Computed values

According to HSE, AlB31N32 (space group P-43m, #215) has a density of 3.54 g/cc and an E_compound − E_competing phases of 85 meV/atom.

According to r²SCAN, Gd2Th2UO10 (space group R-3m, #166) has a density of 9.45 g/cc, an E_compound − E_competing phases of 12 meV/atom and a cohesive energy (E_coh) of 7.45 eV atom⁻¹.

According to r2SCAN+U, Sr3CrO5 (space group P4/nmm, #129) has a density of 4.33 g/cc.

At the r2SCAN+rVV10 level, Mg2InPSe2 (space group Imm2, #44) shows a density of 3.74 g/cc, an E_compound − E_competing phases of 94 meV/atom and a cohesive energy (E_coh) of 3.54 eV atom⁻¹.

At the r²SCAN level, MgTi3N4 (space group Pm-3m) shows a density of 4.90 g/cc, an E_compound − E_competing phases of 7 meV/atom, a cohesive energy (E_coh) of 6.13 eV atom⁻¹ and a DOS(E_F) of 0.24 per eV per atom.

According to r²SCAN, dimagnesium tricarbide (space group Pnnm, #58) has a density of 2.24 g/cc, an E_compound − E_competing phases of 59 meV/atom and a cohesive energy (E_coh) of 5.19 eV atom⁻¹. In the lab, it shows a density of 2.21 g/cm³ (X-ray density).

According to r²SCAN, MnCo (space group Cmmm) has a density of 7.80 g/cc, an E_compound − E_competing phases of 29 meV/atom, a cohesive energy (E_coh) of 4.14 eV atom⁻¹ and a DOS(E_F) of 0.31 per eV per atom.

According to GGA-PBEsol, BaBiO3 (space group P-1) has a density of 7.80 g/cc and an E_compound − E_competing phases of 48 meV/atom. Measurements on BaBiO3 (orthorhombic) find a density of 7.88 g/cm³.

According to r²SCAN, NaCl-type americium(III) nitride has a density of 13.64 g/cc, an E_compound − E_competing phases of -167 meV/atom, a cohesive energy (E_coh) of 4.84 eV atom⁻¹ and a DOS(E_F) of 1.02 per eV per atom. When it is measured, the density is 13620 kg/m³, or 13.62 g/cm³ (298 K).

At the r²SCAN level, K31Ga11Te12 (space group P3) shows a density of 2.54 g/cc, an E_compound − E_competing phases of 46 meV/atom and a cohesive energy (E_coh) of 2.42 eV atom⁻¹.

According to r2SCAN+U, Cu5AuGe5BO18 (space group P1) has a density of 3.98 g/cc.

According to LDA, ZrAuIn (space group F-43m, #216) has a density of 10.37 g/cc and an E_compound − E_competing phases of -26 meV/atom.

According to r²SCAN, CsHg4In2Ga3Se6S6 (space group P1, #1) has a density of 5.68 g/cc and a cohesive energy (E_coh) of 2.88 eV atom⁻¹.

According to r2SCAN+U, Ba3PdV4(PO4)8 (space group C2, #5) has a density of 3.82 g/cc and an E_compound − E_competing phases of 37 meV/atom.

According to r2SCAN+rVV10, K3GaSb2 (space group Ibam, #72) has a density of 3.21 g/cc, an E_compound − E_competing phases of 14 meV/atom and a cohesive energy (E_coh) of 2.43 eV atom⁻¹.

According to r²SCAN, Tl3Ga9O2S13 (space group P-6, #174) has a density of 4.68 g/cc, an E_compound − E_competing phases of 7 meV/atom and a cohesive energy (E_coh) of 3.78 eV atom⁻¹.

According to r2SCAN+rVV10, NiIrGa3 (space group P3m1) has a density of 10.43 g/cc, an E_compound − E_competing phases of 49 meV/atom, a cohesive energy (E_coh) of 4.75 eV atom⁻¹ and a DOS(E_F) of 0.36 per eV per atom.

At the r2SCAN+U+rVV10 level, CrICl (space group Cm, #8) shows a density of 4.18 g/cc and an E_compound − E_competing phases of 44 meV/atom.

According to r²SCAN, La7Nb16N32 (space group Pm, #6) has a density of 6.88 g/cc, an E_compound − E_competing phases of 43 meV/atom, a cohesive energy (E_coh) of 6.43 eV atom⁻¹ and a DOS(E_F) of 0.22 per eV per atom.

At the r²SCAN level, Si3As2H6 (space group I213, #199) shows a density of 1.48 g/cc, an E_compound − E_competing phases of 18 meV/atom and a cohesive energy (E_coh) of 3.10 eV atom⁻¹.

According to r²SCAN, Li2Zr3N4 (space group P-3m1, #164) has a density of 4.70 g/cc, a cohesive energy (E_coh) of 5.93 eV atom⁻¹ and a DOS(E_F) of 0.208 per eV per atom.

According to r2SCAN+U+rVV10, CuCr2O6(OH)2 (space group P21/c, #14) has a density of 3.22 g/cc and an E_compound − E_competing phases of 64 meV/atom.

At the r2SCAN+rVV10 level, Rb2PtTe2 (space group Immm, #71) shows a density of 5.98 g/cc, an E_compound − E_competing phases of -54 meV/atom and a cohesive energy (E_coh) of 3.48 eV atom⁻¹.

At the r2SCAN+U level, MnInF3 (space group Pm-3m) shows a density of 4.94 g/cc and an E_compound − E_competing phases of 60 meV/atom.